DFT results

bare W(110), ordered monolayer of the phosphonic acid C10H6F17O3P (R-PO(OH)2 → RPO3H* + ½ H2, R = 1H,1H,2H,2H-perfluorodecyl) by rev-vdW-DF2 (remark: not checked against measurements; a small difference, which magnifies errors) -> reaction energy per additional molecule as coverage goes from 2.36 to 2.83 nm⁻² (negative if favourable) -2.4 eV, reaction energy per additional molecule as coverage goes from 2.83 to 3.54 nm⁻² (negative if favourable) -4.0 eV